Within MACE-MPA-0 (machine-learned potential), orthorhombic Ca₃Ge₆NiPd₂Pt₃ in F222, orthorhombic is found to have an E_f of -0.72 eV atom⁻¹.
Within MACE-MPA-0 (machine-learned potential), tetragonal Cu₄Ni₄Pd in I4/mmm, tetragonal is found to have an E_f of 0.00 eV atom⁻¹.
Within SevenNet-0 (machine-learned potential), BaAu2Si in I41/amd is found to have an E_f of -0.57 eV atom⁻¹.
orthorhombic AlCa₆Mg₅ in Immm, orthorhombic was studied in r2SCAN, where its E_f equals -0.11 eV atom⁻¹.
Within PBEsol, trigonal Sn₂TaTi₃ in P-3m1, trigonal is found to have an E_f of -0.36 eV atom⁻¹.
Nb3CN2 in P-62m was studied in PET-OMAD-S (machine-learned potential), where its E_f equals -1.03 eV atom⁻¹.
trigonal AsBiKRb₅ in P3m1, trigonal was studied in optB88-vdW (remark: doubtful: it includes the strain energy of another functional's geometry), where its E_f equals -0.40 eV atom⁻¹.
Within HSE06, tetragonal AgAlCd₂O₄ in I-42m, tetragonal is found to have an E_f of -1.49 eV atom⁻¹.